According to an optimally tuned hybrid (PBE-based), orthorhombic TmAgSe2 [Pnma] (remark: 4f levels left out) has a theoretical lowest direct band gap minus fundamental band gap from the optimally tuned hybrid of 0.00 eV, a tuned fraction of short-range exact exchange of 37.2 % and a ⟨r²⟩ − ⟨r⟩² of the Wannier function used for tuning of 2.48 Å².

According to r²SCAN+rVV10, the (0001) surface of Y3HO3ClF [P-3m1] has a γ_surf of 0.13 J m⁻².

According to HSE06 with spin-orbit coupling, BaPbS4 [C2] has a difference between the direct and fundamental band gaps (HSE06+SOC) of 0.12 eV and an Eg(HSE06) − Eg(HSE06+SOC) of 0.12 eV.

According to r2SCAN, the (0001) facet of hexagonal NiCu8P3 [P6_3] (without spin polarization) has a γ_surf of 0.62 J m⁻².

According to r2SCAN, Y5Pd2Au [I4/mcm] has a compression modulus of 71 GPa.

At the PBEsol level, the (01-18) facet of rhombohedral NiGaSn [R-3m] (without spin polarization) shows a γ_surf of 0.98 J m⁻².

At the r²SCAN+D4 level, the (001) facet of triclinic Te3S2O15 [P-1] shows a γ_surf of 0.09 J m⁻².

At the the study of adsorption in HSE06 (starting from r²SCAN's structures) level, the (110) facet of orthorhombic Y6CoV5O24 [F222] shows a HSE06-calculated hydrogen adsorption energy ΔE_H of -2.85 eV.

According to r2SCAN, the (110) facet of cubic Mg3Pt [Pm-3m] (same facet, different termination) has a γ_surf of 1.14 J m⁻².

According to r2SCAN, hexagonal Li3Sc2Sn3 [P6_3/mcm] has an average volume per atom of 23.3 A^3/atom.

According to G₀W₀@r²SCAN, monoclinic Pt2Br3F5 [P2_1] (atoms: as cut) has a theoretical G₀W₀ quasiparticle band gap of 2.80 eV.

At the r2SCAN level, the (110) facet of cubic Ti3VRe2O [Fd-3m] shows a γ_surf of 2.59 J m⁻².

At the r2SCAN level, cubic YMgCu4 [F-43m] shows an average volume per atom of 15.3 A^3/atom.

According to rev-vdW-DF2, monoclinic LaYS4 [P2_1] has an average volume per atom of 21.3 A^3/atom.

At the HSE06 level, cubic Ga2Si2O5 [Fm-3m] shows an average volume per atom of 19.1 A^3/atom.

At the r2SCAN level, the (001) facet of orthorhombic NaTiVO4 [Pnma] shows a γ_surf of 0.76 J m⁻².

At the r2SCAN level, VTcSi4 [Cmmm] shows a calculated density of 5.74 g/cm³, a decomposition energy (negative if stable) of -8 meV per atom, an E_coh of 5.44 eV/atom and an electronic DOS g(EF) of 0.13 per eV per atom.

At the a search for hops corrected in HSE06 (with a learned potential, which alone relaxed some or all structures) level, double perovskite Ba2ScNbO6 [Fm-3m] (ion: H, by: interstitial, directions: 3) shows a 3D migration barrier of interstitial H (HSE06) of 0.48 eV.

According to r2SCAN, a neutral N vacancy in cubic ErHfN2 [Fd-3m] (N-rich limit) has a formation enthalpy of 4.52 eV.

At the r2SCAN level, a dilute Si solute in orthorhombic MgTi4C2N3 [Immm] shows an E_sol(Si_C) of 4.40 eV, a solution energy of Si on the C site at saturation of 5.58 eV and a misfit volume of substitutional silicon on the carbon sublattice of 11.8 Å3.

According to r2SCAN, orthorhombic BiNb2O6 [Pmc2_1] has a calculated density of 6.59 g/cm³, an E_coh of 5.98 eV/atom and an electronic DOS g(EF) of 0.20 per eV per atom.

According to r2SCAN, rock-salt ThGe has an average energy of a set of vacancies of 3.58 eV.

According to r2SCAN, tetragonal Ti2In5 [P4/mbm] has an average volume per atom of 21.6 A^3/atom.

At the HSE06 level, BeNiF6 [P21/c] shows a theoretical lowest direct bandgap of 3.64 eV.

According to r2SCAN, monoclinic Cu2Nb8O21 [C2/m] has a modulus of elasticity in shear of 87 GPa and a modulus of elasticity of 231 GPa.

According to r²SCAN+D4, trigonal Ac3Ge2C12 [P-3m1] has an E_f of -0.22 eV/atom.

At the r2SCAN level, theta-tantalum nitride shows a theoretical band gap of 0.00 eV. When TaN (ε, hexagonal B35) is measured, the band gap is 0 eV (a metal, no gap).

According to r²SCAN+rVV10, AgAu2TaTe4 [P-42m] has a calculated density of 8.07 g/cm³, a decomposition energy (negative if stable) of 9 meV per atom and an E_coh of 3.80 eV/atom.

At the r2SCAN level, cubic Zn3BeSe4 [P-43m] shows an ε_elec from r2SCAN of 6.16.

At the r2SCAN level, Ba2CuH4Cl [Ama2] shows an E_f of -0.90 eV/atom.

According to HSE06, Na2MgSiTe4 [Pc] has an E_f of -0.71 eV/atom.

At the r2SCAN level, the (010) surface of NbGaSi [Fdd2] shows a workfunction of 3.76 eV.